Calculated properties

Calculations on Si self-diffusion along the Σ9 (114)[1-10] symmetric tilt grain boundary in diamond-cubic Si (charge state q = 0) with HSE (remark: not checked against measurements) yield an E_m^vac along [1-10] for Si of 1.45 eV, an E_m^vac along [22-1] for Si of 1.95 eV, an E_m of the Si self-interstitial along [1-10] of 0.42 eV and an E_m of the Si self-interstitial along [22-1] of 1.08 eV. Calculations on an O atom (bonded to 2 In and 2 Zn at 1.88 to 2.22 Å) in amorphous oxide with a metal composition of In:Ga:Zn = 2:1:3 (quenched structure 3, no defects) with LAK on r2SCAN geometries (remark: such values missed their lab check; a learned potential made the glass) yield a C_Q (e²qQ/h) of ¹⁷O of 3.05 MHz. Calculations on Cd incorporated on the Ga sublattice complexed with Mn incorporated on the Ga sublattice (CdGa–MnGa) in wurtzite gallium mononitride (charge 0, spin 3/2, about Cs symmetry, nucleus: Cd with 4 N at 2.16 to 2.26 Å, part of the defect, 3.21 Å from the atom with the most spin) with DD-PBE0 on HSE06 geometries (remark: the isotropic part lacks core polarization) yield a ¹¹¹Cd isotropic hyperfine coupling constant of -24.6 MHz and an axial part (A∥ − a_iso)/2 of the cadmium-111 hyperfine interaction of 0.06 MHz. With r2SCAN on HSE06 geometries, we obtain for Be on Ga's site next to In on Ga's site in beta-Ga2O3 (C2/m) (charge 0, spin 1/2, on the Ga site with 4 O at a mean 1.84 Å and the Ga site with 6 O at a mean 2.00 Å, about C1 symmetry, nucleus: O with 3 Ga at 1.83 to 1.95 Å, 2.96 Å from the atom with the most spin) a ¹⁷O quadrupole coupling constant of 4.86 MHz and an atomic spin population (Voronoi partitioning) of 0.027 electrons. With r2SCAN molecular dynamics, we obtain for the recoil ejection of F from the surface of fluorinated bixbyite In2O3(111), with 10.1 F per nm² (F knocked outward at 0° to the surface normal, no atom higher, 1 F-In bond to the substrate, 1.78 nm² supercell at 0 K) (remark: not checked against measurements; from the kinematics of one elastic head-on hit from behind, so not a sputtering threshold) a min. He ion impact energy for threshold recoil of 7.35 eV, a min. Ne ion impact energy for threshold recoil of 4.23 eV, a min. Ar ion impact energy for threshold recoil of 4.83 eV, a min. Kr ion impact energy for threshold recoil of 7.01 eV, a min. Xe ion impact energy for threshold recoil of 9.56 eV and a threshold electron energy for knock-on ejection of 35.3 keV. With PBEsol on rescaled r2SCAN geometries, we obtain for a free-standing 1.26 nm diameter [111] nanowire of TiN (Fm-3m) (96 atoms per repeat, as Ti48N48) a maximum atomic magnetic moment of 0.17 Bohr magnetons, a lowest site magnetic moment (largest moment taken as positive) of -0.02 Bohr magnetons and a signed sum of atomic magnetic moments in the 96-atom cell of 2.53 Bohr magnetons. Calculations on BaO:Ca (rock salt, 2 Ca_Ba in 16 f.u.) (single SQS, relaxed to zero stress) with HSE06 on r2SCAN+rVV10 geometries (remark: not checked against measurements) yield an energy referenced to 0.875 BaO and 0.125 CaO in the rock-salt structure of 83.7 meV per formula unit. With PBEsol on HSE06 geometries, we obtain for La incorporated on the Zr sublattice complexed with Ti incorporated on the Zr sublattice (LaZr–TiZr) in monoclinic zirconium(IV) oxide (charge -2, spin 1/2, about C1 symmetry, nucleus: Ti with 7 O at 1.92 to 2.66 Å, part of the defect and with the most spin) an atomic spin population (Voronoi partitioning) of 0.763 electrons. With transition-state theory on r2SCAN+rVV10, we obtain for the reaction H* + H* → H2(g) (recombinative desorption) at two bonded surface atoms (Sc-H and N-H) on GaN (10-10) surface, otherwise clean (surface supercell of 1.32 nm²) (remark: this method missed its lab check on barriers) a log10 of the rate coefficient for crossing the barrier, in s⁻¹, at 700 °C of 8.8, a log10 of the rate coefficient for crossing the barrier, in s⁻¹, at 900 °C of 9.5 and a log10 of the rate coefficient for crossing the barrier, in s⁻¹, at 1100 °C of 9.9. Calculations on Pt(CO)3(py) → Pt(CO)3 + py in the gas phase (py: pyridine) with r2SCAN-D4//ωB97X-D3(BJ) (remark: not checked against measurements) yield a bond cleavage energy at 0 K of 0.44 eV. With harmonic transition-state theory on rev-vdW-DF2, we obtain for the reaction SiH3CH3* → CH3* + SiH3* on Ni/Si-terminated NiSi(111) precovered with 5.2 CH3 per nm² (A = 1.16 nm²) (remark: this method missed its lab check on clean surfaces' barriers; the barrier may be too high, as the path starts above the reactants' lowest state; the layer rearranges into a higher form than its reference, and a lower one may exist) a base-10 logarithm of the forward reaction rate constant in s⁻¹ at 200 °C of -7.8, a base-10 logarithm of the forward reaction rate constant in s⁻¹ at 300 °C of -4.8, a base-10 logarithm of the forward reaction rate constant in s⁻¹ at 400 °C of -2.7, a common logarithm of the rate constant of the back reaction in s⁻¹ per site, at 300 °C and unit coverages of 1.1 and a log₁₀ of the reaction probability per gas-surface collision at 300 °C, without blocking by the layer of -17.4. Calculations on an O atom (bonded to 1 Ga and 3 Zn; 3.96 Å from the defect) at an O vacancy (charge 0; the missing O was bonded to 2 Ga and 1 Zn; nearest metals Zn at 1.4 Å, Ga at 1.7 Å, Ga at 3.0 Å, Ga at 3.1 Å and Ga at 3.4 Å) in amorphous oxide of Ga and Zn in the atomic ratio 1:1 with LAK on r2SCAN geometries (remark: such values missed their lab check; a learned potential made the glass) yield a C_Q (e²qQ/h) of ¹⁷O of -2.45 MHz.